Simulation summary

formula	symmetry	system	functional	remark	surface energy per unit area [J/m²]
orthorhombic NiCaO3	Pnma	(010)-oriented surface, no spin	DFT-r2SCAN	may be polar	1.1